Computed values

Q: What does r2SCAN+rVV10 give for the (001) orthorhombic CsSmCdTe₃ surface (Cmcm) (remark: 4f levels left out)?
A: The ionization potential (semilocal DFT) is 4.43 eV and the electron affinity (semilocal DFT) is 2.80 eV.

Q: What does r2SCAN with spin-orbit coupling give for hexagonal LuAl₃C₃ (P6₃/mmc) (temperature: 300, doping: 20)?
A: The electron m*_cond at n = 10²⁰ cm⁻³ and 300 K is 0.32 m0, the n-type PF_max (300 K, τ = 10 fs) is 10.6 μW/(cm K²), the peak thermoelectric power factor (PF) for electrons along the most favorable axis at 300 K with a constant relaxation time of 10 fs is 13.4 μW/(cm K²), the p-type conductivity mass at 300 K and a doping level of 10²⁰ cm⁻³ is 0.42 m0, the peak thermoelectric power factor (PF) for holes at 300 K with a constant relaxation time of 10 fs is 4.2 μW/(cm K²) and the best-axis power factor S²σ at optimal hole doping at 300 K for a relaxation time of 10 fs is 9.6 μW/(cm K²).

Task: estimate the DFT (r2SCAN) result for the (011) surface of Ti12SnSb3 (Pmmm).
Answer: work function 3.82 eV

Task: estimate the hybrid DFT (HSE06) result for monoclinic Rb₂Ge₂S₅ (C2/c).
Answer: calculated minimum direct energy gap 3.58 eV and calculated electronic band gap E_g with SOC included 3.58 eV

Q: What does DFT (r2SCAN) give for tetragonal SrAg₆Sn₂ (P4/mmm)?
A: The shear modulus μ is 22 GPa and the elastic modulus (E) is 58 GPa.

Q: What does DFT (r2SCAN) give for hexagonal NaSrAs (P6̄2m)?
A: The formation enthalpy is -1.07 eV per atom.

Q: What does DFT (r2SCAN) give for tetragonal Ca₃Ga₂N₄ (I4₁/acd)?
A: The net magnetization is 0.00 Bohr magnetons per atom.

Q: What does DFT (r2SCAN) give for a neutral N vacancy in ScZr5N4 (C2/m)?
A: The change in total supercell magnetisation on introducing a vacancy is 0.00 μB.

Q: What does r2SCAN+rVV10 give for CaNb2O4 (Pbcm)?
A: The calculated density is 5.52 g/cc, the energy relative to the most stable decomposition products is -78 meV atom⁻¹ and the E_coh per atom is 6.83 eV per atom.

Q: What does DFT (r2SCAN) give for the (11-20) surface of Hf2NbMn8Al (P3m1)?
A: The specific surface energy is 2.02 J/m^2.

Q: What does r2SCAN, against HSE06's band edges give for Cr on the Ge site in trigonal barium tetragermanate (P321)?
A: The donor ionization energy is 2.87 eV, the acceptor level above the VBM is 3.90 eV and the ionisation energy of the defect's deepest level with respect to the closer band edge is 2.33 eV.

Q: What does r2SCAN+U+rVV10 give for Nb3MoO8 (Cm)?
A: The formation enthalpy is -2.62 eV per atom.

Task: estimate the DFT (r2SCAN) result for chalcopyrite copper gallium ditelluride (temperature: 300, carriers: holes, doping: 19).
Answer: AMSET hole mobility along the second-best axis at 300 K 256 cm²/Vs, relative contribution of polar optical phonons to hole scattering in the pure crystal at 300 K 90 %, Fröhlich scattering rate for holes in the pristine material at 300 K 14.3 per ps, hole mobility at p = 10¹⁹ cm⁻³ and 300 K (AMSET) 189 cm²/Vs, electrical conductivity σ computed with AMSET for 10¹⁹ cm⁻³ hole doping at 300 K 302 S/cm and doping-optimised p-type AMSET power factor along the most favourable axis at 300 K 25.6 μW/(cm K²)

Task: estimate the r2SCAN+rVV10 result for Fe6CoSi (R3m).
Answer: mean atomic volume 11.2 A^3/atom

Q: What does DFT (r2SCAN) give for orthorhombic Fe₃Rh₃Si₂ (Pmmm)?
A: The shear modulus μ is 83 GPa and the elastic modulus (E) is 221 GPa.

Q: What does r2SCAN+rVV10 give for Zn2GaO2N (Cmc21)?
A: The formation enthalpy is -1.34 eV per atom.

Task: estimate the DFT (r2SCAN) result for monoclinic Mo₂P₃ (C2/m).
Answer: calculated density 6.09 g/cc, energy relative to the most stable decomposition products 81 meV atom⁻¹, E_coh per atom 4.82 eV per atom and N(E_F) 0.30 per eV per atom

Task: estimate the r2SCAN, against HSE06's band edges result for interstitial Li in Ga2Al4O9 (P-3c1).
Answer: donor ionization energy 0.53 eV and ionisation energy of the defect's deepest level with respect to the closer band edge 0.53 eV

Task: estimate the DFT (r2SCAN) result for tetragonal W₅₄C (P4/mmm) (spin-paired calculation).
Answer: calculated density 19.03 g/cc, E_coh per atom 7.92 eV per atom and N(E_F) 0.423 per eV per atom

Task: estimate the r2SCAN+rVV10 result for tetragonal Ba₂TaS₄ (I4/mmm).
Answer: calculated density 5.39 g/cc, energy relative to the most stable decomposition products 29 meV atom⁻¹, E_coh per atom 5.53 eV per atom and N(E_F) 0.28 per eV per atom

Q: What does r2SCANh give for Sr8PbCu7F32 (Immm)?
A: The calculated VBM–CBM gap is 3.44 eV.

Q: What does r2SCAN+rVV10 give for rhombohedral Li₂TcCl₆ (R3̄)?
A: The shear modulus μ is 12 GPa and the elastic modulus (E) is 29 GPa.

Task: estimate the r2SCAN+U, scaled to measurement result for LiMg3(PO4)(P2O7) (Pnma).
Answer: Mn²⁺ luminescence energy from r2SCAN+U 1.94 eV

Q: What does r2SCAN+rVV10 give for monoclinic InIrO₄ (P2₁/c)?
A: The mean atomic volume is 11.7 A^3/atom.